{"formula": "gas-phase reaction SiCl2(AsH3) → SiCl2 + AsH3", "xc": "r²SCAN-D4//PBE0-D3(BJ)", "remark": "not checked against measurements", "bond dissociation enthalpy at 298 K [kJ/mol]": 26.9}
{"formula": "the gas-phase reaction Ru(tBu-amd)2(CO)2 → Ru(tBu-amd)(CO)2 + tBu-amd", "case": "tBu-amd: N,N'-di-tert-butylacetamidinato", "xc": "PBE0-D3(BJ)", "remark": "not checked against measurements", "bond dissociation enthalpy at 298 K [kJ/mol]": 297.9, "reaction entropy at 298 K and 1 bar [J/(mol K)]": 267}
{"formula": "gas-phase reaction ZrCl(NH2)3 → ZrCl(NH2)2 + NH2", "xc": "CCSD(T)//PBE0-D3(BJ)", "remark": "not checked against measurements", "bond dissociation enthalpy at 298 K [kJ/mol]": 414.6}
{"formula": "gas-phase reaction SiMe3(Me-amd) → SiMe3 + Me-amd", "case": "Me-amd: N,N'-dimethylacetamidinato", "xc": "CCSD(T)//PBE0-D3(BJ)", "remark": "not checked against measurements; the program warned about an electronic state", "bond dissociation enthalpy at 298 K [kJ/mol]": 419.2}
{"formula": "gas-phase reaction Ti(NMe2)3(hfac) → Ti(NMe2)3 + hfac", "case": "hfac: hexafluoroacetylacetonato", "xc": "r²SCAN-D4//PBE0-D3(BJ)", "remark": "not checked against measurements", "bond dissociation enthalpy at 298 K [kJ/mol]": 476.3}
{"formula": "gas-phase reaction ScCl2(SH) → ScCl2 + SH", "xc": "CCSD(T)//PBE0-D3(BJ)", "remark": "not checked against measurements", "bond dissociation enthalpy at 298 K [kJ/mol]": 383.9}
{"formula": "gas-phase reaction LaPhCl2 → LaCl2 + Ph", "xc": "ωB97M(2)//PBE0-D3(BJ)", "remark": "not checked against measurements", "bond dissociation enthalpy at 298 K [kJ/mol]": 334.5}
{"formula": "the gas-phase reaction Te(tBu)2 → Te(tBu) + tBu", "xc": "PBE0-D3(BJ)", "remark": "spin-orbit coupling is treated only roughly", "bond dissociation enthalpy at 298 K [kJ/mol]": 179.8, "reaction entropy at 298 K and 1 bar [J/(mol K)]": 201}